Computed values

| compound | space group | system | method | result |
|---|---|---|---|---|
| Zr2NbSb | P4/mmm | - | MS-B86bl | density of states N(E) averaged over approximately E_F ± 0.2 eV 0.607 states/eV per atom; mean magnitude of the group velocity on the Fermi surface 4.066 10⁵ m/s |
| LaCoPtSi2 | P4/nmm | no spin | DFT-r2SCAN | density of states N(E) averaged over approximately E_F ± 0.2 eV 0.605 states/eV per atom; E − E(FM start) 98.79 meV per Co atom |
| W4Mo3 | R-3m | under biaxial strain of +1.2% in the (0001) plane | DFT-PBEsol | density of states N(E) averaged over approximately E_F ± 0.2 eV 0.513 states/eV per atom; E(ε) − E(0) 7.041 meV atom⁻¹; avg. in-plane stress (+ = tension) 6.005 GPa |
| Ni3Sb | P6_3/mmc | pressure: 20 GPa | LDA+SOC | density of states N(E) averaged over approximately E_F ± 0.2 eV 0.676 states/eV per atom |